Computed values

GGA-PBEsol predicts that a neutral Ni-on-Sn antisite (site 3 of 3) in Sr2PdNi3Sn4 [P-4m2] (30-atom cell, from the pure elements) has a defect formation energy of 1.95 eV.